## hexagonal rhenium triboride (space group P6_3/mmc)
r²SCAN results
volume: 8.3 Å³/atom

## orthorhombic NaBaBr3 (space group Pnma), (201) surface plane
r²SCAN results
surface energy: 0.23 J/m2

## V3P2S (space group P63/mmc)
r²SCAN results
magnetic moment: 0.00 μB/atom

## Sr3Ca3SnGeS8 (space group R3m)
r2SCAN+rVV10 results
volume: 24.8 Å³/atom

## orthorhombic Ga6O3N4 (space group Imm2)
r²SCAN results
formation energy: -1.14 eV/atom

## chalcopyrite beryllium silicon nitride
r²SCAN results
hydrostatic piezoelectric coefficient: 0.0 pC/N
largest piezoelectric shear coefficient: 0.4 pC/N
largest coupling of a shear thickness vibration: 0.1 %
sensing figure of a clamped film: 1.4 GV/m

## monoclinic Li3Zr3TiNi4In3Pb (space group Cm), temperature: 300, bands: hse06, carriers: electrons, doping: 19
strained cells' levels (r2SCAN, without spin-orbit coupling) results
electrons' deformation potential: 0.2 eV

## InGeSiP (space group Pmn21)
r2SCAN+rVV10 results
static dielectric constant: 13.4

## trigonal TaMoCN (space group P3m1)
r²SCAN results
calculated band gap: 0.00 eV

## rhombohedral Sr3Lu4O9 (space group R32)
r²SCAN results
electronic permittivity by r2SCAN: 3.75

## trigonal K4PtHf4O12 (space group P-3m1)
r²SCAN results
formation energy: -2.77 eV/atom

## Mg2W3O8 (space group P63mc)
HSE06 results
magnetic moment: 0.00 μB/atom

## Li8Sb (space group P-3m1), (20-23) surface
r²SCAN results
surface energy: 0.54 J/m2

## triclinic Cs2KBa2W2O8(AsO4) (space group P-1)
r2SCAN0 results
magnetic moment: 0.00 μB/atom

## tetragonal Mo2ReSi (space group P4_2/mmc)
PBEsol results
density: 11.86 g/cm³
states at Fermi level: 0.52 per eV per atom

## Y4Rh3PtSbTe3 (space group R3m), temperature: 600, bands: hse06, carriers: holes, doping: 19
AMSET without the carriers' screening of phonons (r2SCAN's bands fitted to HSE06's, with spin-orbit coupling) results
Seebeck coefficient with 10¹⁹ holes per cm³ at 600 K by AMSET: 278 μV/K
peak power factor with holes at 600 K by AMSET: 37.5 μW/(cm K²)
peak power factor with holes at 600 K by AMSET along the best axis: 39.7 μW/(cm K²)
ratio of the best axis's peak power factor with holes at 600 K by AMSET to the worst axis's at that doping: 1.2
peak figure of merit with holes at 600 K for an assumed lattice: 1.11

## tetragonal Ta2ZnGa5 (space group P-4m2), (112) surface plane
r²SCAN results
work function: 4.27 eV

## tetragonal ZrTiIr2As2 (space group P-4m2)
HSE06 results
formation energy: -1.09 eV/atom

## Sc2SeS2 (space group R-3m)
HSE06+D3 results
calculated band gap: 2.53 eV

## rhombohedral CaY4ReIr2AlH24 (space group R3m)
r2SCAN with the gap of HSE06, with independent particles results
film's extinction coefficient k at 193 nm: 1.31
film's refractive index n at 193 nm: 2.46

## orthorhombic Cu2SiO3 (space group Cmcm)
HSE06 results
volume: 20.9 Å³/atom

## monoclinic Nd3Ni2TaO9 (space group P2_1/c)
r2SCAN+U results
remark: 4f moments left out
lead of parallel spins over the best other order: -43 meV per magnetic atom

## B8 aluminium arsenide
r²SCAN results
shear modulus: 42 GPa
Young's modulus: 110 GPa
experiment: AlAs (F-43m): shear modulus = 42.4 GPa, Young's modulus = 116 GPa

## tetragonal Nb4SnTe (space group P4mm)
linear response in r2SCAN results
electron-phonon coupling λ: 0.77